Computed values

According to MACE-MPA-0 (machine-learned potential), BaLaZn2Si2 [P-3m1] has a volume of 25 Å³/atom.

At the PBEsol level, Zr$_{2}$Ge [I4/mcm, no. 140] shows a volume of 19 Å³/atom.

At the vdW-DF3-opt2 level, InAl$_{3}$As$_{2}$P$_{2}$ [Pmm2, no. 25] shows a volume of 23 Å³/atom.

At the MS2 level, Rh3In2S2 [R-3m] shows a volume of 18 Å³/atom.

At the HSE06 level, CoPSe [Pca21] shows a volume of 14 Å³/atom.

At the MACE-MPA-0 (machine-learned potential) level, Hf$_{5}$Ru$_{4}$Ni [P4/mmm, no. 123] shows a volume of 17 Å³/atom.

At the PBEsol level, Al3B2N4P [Imm2] shows a volume of 10 Å³/atom.

According to PBEsol, WHf$_{2}$S$_{6}$ [P$\bar{3}$1m, no. 162] has a volume of 20 Å³/atom.

At the HSE06 level, Na$_{2}$CN$_{2}$ [C2/m, no. 12] shows a volume of 13 Å³/atom.

At the PET-OMat-S+D3(BJ) (machine-learned potential) level, MgHgZn$_{2}$Se$_{4}$ [I$\bar{4}$2m, no. 121] shows a volume of 25 Å³/atom.

At the rMS-RPBEl level, BeCd$_{3}$Te$_{4}$ [I$\bar{4}$2m, no. 121] shows a volume of 32 Å³/atom.

According to PET-OMat-S (machine-learned potential), CoRu$_{5}$Ni$_{6}$Cu$_{3}$ [P31m, no. 157] has a volume of 12 Å³/atom.

At the PET-OMat-S (machine-learned potential) level, MgCN$_{2}$ [R$\bar{3}$m, no. 166] shows a volume of 11 Å³/atom.

According to HSE06+D3, In$_{2}$Al$_{3}$GaTe$_{5}$Se [Cm, no. 8] has a volume of 32 Å³/atom.

According to HSE06, SnGe$_{2}$Si$_{3}$N$_{8}$ [Cc, no. 9] has a volume of 12 Å³/atom.

At the r2SCAN level, Hf5ZrSn2Ge [Amm2] shows a volume of 21 Å³/atom.

According to PET-OMat-S (machine-learned potential), K$_{4}$NiPdTe$_{4}$ [C2/m, no. 12] has a volume of 33 Å³/atom.

At the r2SCAN level, ZnAlAsS [Cm] shows a volume of 21 Å³/atom.

At the MACE-MPA-0 (machine-learned potential) level, ordered FeSi$_{0.5}$Ge$_{0.5}$ [P2$_{1}$, no. 4] shows a volume of 12 Å³/atom.

According to r2SCAN, Sr$_{6}$ZrO$_{8}$ [Fm$\bar{3}$m, no. 225] has a volume of 17 Å³/atom.

According to SOGGA, LaCo$_{2}$Ga$_{5}$ [Immm, no. 71] has a volume of 16 Å³/atom.

At the LAK level, CsRbMgCrH6 [P3m1] shows a volume of 17 Å³/atom.

At the PET-OMat-S (machine-learned potential) level, CoPdNi$_{5}$ [R3m, no. 160] shows a volume of 12 Å³/atom.

According to MACE-MPA-0 (machine-learned potential), SrLa$_{2}$ [I4/mmm, no. 139] has a volume of 42 Å³/atom.

According to CHGNet 0.3.0+D3(BJ) (machine-learned potential), InAl$_{3}$PAs$_{3}$ [P3m1, no. 156] has a volume of 23 Å³/atom.

According to r2SCAN, orthorhombic EuCrO$_{3}$ (remark: not the ground state) has a volume of 11 Å³/atom.

According to PBEsol, stannite Ag$_{2}$CdGeSe$_{4}$ has a volume of 26 Å³/atom.

At the r²SCAN+D3(BJ) level, Sb2TeSeBr2 [Pm] shows a volume of 32 Å³/atom.

At the PET-OMat-S+D3(BJ) (machine-learned potential) level, HfZrPt$_{2}$S$_{8}$ [P2/m, no. 10] shows a volume of 20 Å³/atom.

According to HSE06, FrK$_{2}$NbO$_{4}$ [I$\bar{4}$2m, no. 121] has a volume of 22 Å³/atom.

At the LDA level, HgZnCdSSe2 [P1] shows a volume of 25 Å³/atom.

At the r²SCAN+rVV10 level, WO$_{2}$F$_{2}$ [Cc, no. 9] shows a volume of 12 Å³/atom.